Computed values

| formula | symmetry | functional | energy relative to the composition-weighted average of K$_2$SnI$_6$ and Rb$_2$SnI$_6$ in their P21/c forms [meV per atom] |
|---|---|---|---|
| Rb3KSn2I12 | P1 | PBEsol | 1.251 |